Within DFT-r2SCAN, Ce2PuHf3N6 in C2/m is found to have an absolute local spin moment on Ce including SOC of 0.45 μB and an absolute local spin moment on Pu including SOC of 4.21 μB. CmNbO4 in P2/c was studied in DFT-r2SCAN, where its magnitude of the Cm spin magnetic moment with spin-orbit coupling equals 6.26 μB. Rb2Ac2USe6 in C2/m was studied in r2SCAN+rVV10, where its absolute local spin moment on U including SOC equals 1.87 μB. KU2Se6 in Immm was studied in r2SCAN+rVV10, where its absolute local spin moment on U including SOC equals 1.90 μB and its total m_s (with SOC) equals 4.08 μB per formula unit. CsAgNpBr5 in C2/c was studied in r2SCAN+U, where its absolute local spin moment on Np including SOC equals 3.65 μB. TaFe2Ni in P4/mmm was studied in DFT-r2SCAN, where its absolute local spin moment on Ta including SOC equals 0.49 μB, its absolute local spin moment on Fe including SOC equals 2.02 μB, its absolute local spin moment on Ni including SOC equals 0.15 μB and its total m_s (with SOC) equals 2.91 μB per formula unit. Sr2PtRhO6 in C2/m was studied in DFT-r2SCAN, where its absolute local spin moment on Rh including SOC equals 0.47 μB. RbNpIrO6 in Imma was studied in DFT-r2SCAN, where its absolute local spin moment on Np including SOC equals 0.94 μB and its absolute local spin moment on Ir including SOC equals 0.01 μB.